Calculated properties

[TASK on r2SCAN geometries] BP (F-43m) with Si on 1.56% of the P sites (6.7×10²⁰ cm⁻³), periodic array of neutral dopants, at the undoped r2SCAN lattice, no spin-orbit coupling (remark: the same calculation in HSE06 missed its lab check): calculated band-gap change ΔEg for jellium hole doping of the pure host to the same carrier concentration = 0.010 eV, optical mass m_opt with the acceptors replaced by host atoms and jellium at the same hole count = 0.354 m₀, unscreened plasmon energy of the undoped host at matched hole density in a homogeneous neutralizing background = 1.62 eV
[ωB97M-V/SMD//B3LYP-D4] transition state of the first step in aqueous-phase Si-O cleavage of the SiO₂ model compound Si(OSiH₃)₂(OH)-OH by H2O, 3 further explicit waters, in pure water, associative path; at this point: Si-O forms: Si–O(leaving group) Wiberg bond index = 0.75, intrinsic atomic orbital partial charge on the central silicon atom = 1.90 e, IAO charge q(O) of the leaving atom = -0.90 e, Wiberg index for the partially formed Si-O bond = 0.22
[PBEsol on HSE06 geometries] MgO, (N(O) + Na(Mg)) complex, charge +1, spin 1/2, about Cs symmetry, nucleus: Mg with 6 O at 2.04 to 2.26 Å, 3.01 Å from the atom with the most spin, mean of 2 alike (remark: this charge is never the stable one; the isotropic part lacks core polarization): A_iso(²⁵Mg) = -2.23 MHz, axial component b of the ²⁵Mg hyperfine tensor (A∥ = A_iso + 2b) = -0.35 MHz
[r2SCAN+rVV10//rev-vdW-DF2] Al(N(CH₃)₂)3* on Al/Ru-terminated RuAl(110) (remark: the same calculation in rev-vdW-DF2 missed its lab check on binding energies; the slab's lower magnetic state isn't used): harmonic ΔG_ads at 200 °C, 10 Pa = -1.76 eV, harmonic ΔG_ads at 300 °C, 10 Pa = -1.42 eV, harmonic ΔG_ads at 400 °C, 10 Pa = -1.09 eV
[r2SCAN] amorphous In-Ga-Zn oxide (In:Ga:Zn = 3:1:1), In atom (bonded to 5 O; to 6 O without the defect; 2.73 Å from the defect) at an O vacancy holding one H (charge +1; as H on metal; the missing O was bonded to 2 In and 2 Zn; nearest metals Zn at 1.7 Å, Zn at 1.8 Å, In at 2.5 Å, In at 2.7 Å and Zn at 3.6 Å) (remark: not checked against measurements; a learned potential made the glass; without the cell's charged background, about 0.2 eV higher per unit of positive charge; with the core hole its sign may differ): In 1s binding energy shift in the initial-state approximation, relative to the In mean in the pristine film = 0.34 eV, initial-state In 1s core-level shift (CLS) from the same atom's binding energy in the pristine structure = 0.26 eV
[PBEsol on HSE06 geometries] m-ZrO₂, (N(O) + N(O)) complex, charge +2, spin 1, on the O site with 3 Zr at a mean 2.09 Å and the O site with 3 Zr at a mean 2.09 Å, about C1 symmetry, nucleus: Zr with 6 O at 2.08 to 2.26 Å and 1 N at 2.29 Å, 3.04 Å from the atom with the most spin (remark: the ground state is unsure; the isotropic part lacks core polarization): Zr-91 spin-dipolar hyperfine constant A_dip (A∥ = A_iso + 2A_dip) = -3.53 MHz
[rev-vdW-DF2] surface reaction MoCl₅(a) → MoCl₄(a) + Cl(a) on the Si termination of tetragonal MoSi₂(112) in the presence of 4.8 preadsorbed Cl atoms per nm², A = 1.24 nm² (remark: this method missed its lab check on clean surfaces' barriers; the surface itself rearranges; the layer rearranges into a higher form than its reference, and a lower one may exist; it may split as it lands): forward activation barrier from the adsorbed reactant = 0.57 eV
[HISS] zinc-blende Si₀.₅Ge₀.₅, (C(Si) + Hᵢ) complex, ordered compound, not a random alloy, M_tot(q = 0) = 1 μB, M_tot(q = -1) = 0 μB, q = -1 in a local, not global, energy minimum (remark: the same atoms are lower as another defect; such values missed their lab check): relaxation energy in charge state 0, from the equilibrium geometry of charge state -1 = 0.23 eV, Huang–Rhys factor S for relaxation in charge state 0 from the geometry of charge state -1 = 14, effective phonon energy at charge 0, 0/-1 configuration coordinate = 16 meV, relaxation energy in charge state -1, from the equilibrium geometry of charge state 0 = 0.16 eV, Huang–Rhys factor S for relaxation in charge state -1 from the geometry of charge state 0 = 11, effective phonon energy at charge -1, 0/-1 configuration coordinate = 15 meV
[r2SCAN-D4//ωB97X-D3(BJ)] gas-phase dissociation PdCp2 → PdCp + Cp (remark: not checked against measurements; a ground state's spin is unsure; a structure keeps a stray imaginary mode): bond cleavage energy at 0 K = 2.71 eV
[harmonic transition-state theory on RPBE//rev-vdW-DF2] reaction Ir(MeCp)(cod)* + O* → Ir(cyclo[CCH2CH2CHCHCH2CH2CH])(MeCp)* + OH* on Ir(111), cod: 1,5-cyclooctadiene (remark: an adsorbate's ring lies on the surface, and has nearly left its metal; a lower path, on which other bonds change too, may exist): log10 of the backward rate constant in site⁻¹ s⁻¹ at 300 °C and unit coverages = -5.1
[PBEsol ΔSCF on r2SCAN+rVV10 geometries] fully oxygen-covered TiN(111), with the O adatoms extending the N sublattice and a third of them carrying H, O atom (in a molecule with no bond to the surface; bonded to H and C; accepting an H bond from O, donating an H bond to O) of intact adsorbed MeOH, 1.08 nm⁻² coverage (remark: its lab check passed, but had no case like this; an idealized termination; the hole is probably overscreened in this small cell): O 1s binding energy (referenced to the Fermi level, calibrated to one measured line) = 533.53 eV
[r2SCAN] amorphous In-Zn oxide (In:Zn = 1:2), O atom (bonded to 2 In and 2 Zn; 2.73 Å from the defect) at interstitial H (charge -1; as a hydroxyl; nearest metals Zn at 2.4 Å, Zn at 2.5 Å, Zn at 2.5 Å, Zn at 2.5 Å and In at 3.1 Å) (remark: not checked against measurements; a learned potential made the glass; it may ionize in a larger cell; metals trap two of the electrons, and in HSE06 such forms are almost never as stable as charge +1; includes a lasting rearrangement of the glass; without the cell's charged background, about 0.2 eV higher per unit of positive charge; with the core hole its sign may differ): O 1s binding energy shift in the initial-state approximation, relative to the O mean in the pristine film = 0.08 eV, initial-state O 1s core-level shift (CLS) from the same atom's binding energy in the pristine structure = -0.01 eV
[r2SCAN+rVV10] isolated slab with 6 metal-atom layers built from bulk ferroelectric Pca21 ZrO₂ in the (001) orientation, polar c axis, 1×2 supercell, 2 OH⁻ adsorbed on the positive surface and as many H⁺ on the negative, 1 Ca substituting for Zr and 1 O vacancy, all per 53 Å² cell, dopants in the central layers (remark: not checked against measurements): average effective coordination number of Ca = 6.0, average bond length d_avg at the Ca site = 2.303 Å, mean Bader charge qB of calcium = 1.58 e, smallest separation between calcium and a vacant oxygen site = 3.17 Å, average change in bond vectors far from the dopants = 0.13 Å
[r2SCAN] non-crystalline In–Ga–Zn oxide with [In]:[Ga]:[Zn] = 3:2:1, O atom (bonded to 1 In, 1 Ga and 2 Zn; 3.08 Å from the defect) at interstitial H (charge +1; as a hydroxyl; nearest metals In at 2.3 Å, In at 2.5 Å, In at 2.6 Å, Zn at 2.7 Å and In at 2.8 Å) (remark: not checked against measurements; a learned potential made the glass; without the cell's charged background, about 0.2 eV higher per unit of positive charge; with the core hole its sign may differ): O 1s binding energy shift in the initial-state approximation, relative to the O mean in the pristine film = 0.37 eV, initial-state O 1s core-level shift (CLS) from the same atom's binding energy in the pristine structure = 0.27 eV
[HSE06-D3(BJ)//r2SCAN+rVV10] Ge(111):H with one H per top Ge, etch step (*Ge)3GeI + I2(g) → (*Ge)2GeI2 + *GeI (I2 breaking the Ge-Ge back bond), cell area 1.25 nm² (remark: r2SCAN+rVV10 missed its lab check on barriers; a lower path may exist; other bonds change too): energy barrier from the adsorbed state = 1.91 eV, ETS relative to the separated reactants = 1.33 eV, overall barrier (largest rise from any state to a later one) = 1.91 eV
[RPBE//rev-vdW-DF2] reaction AlH3(N(CH3)3)* → AlH2(N(CH3)3)* + H* on Al/Ir-terminated IrAl(110) precovered with 15.6 Ir per nm², A = 1.02 nm² (remark: the clean surface's value is doubtful): ETS(covered) − ETS(clean), both relative to the gas phase = -0.26 eV